Pt$_2$Be in P$\bar{3}$m1, trigonal, (0001) facet; r2SCAN+rVV10; surface formation energy: 1.07 J m-2
Cd$_2$GeS$_4$ in I$\bar{4}$, tetragonal, (001) facet; r2SCAN meta-GGA; surface formation energy: 0.51 J m-2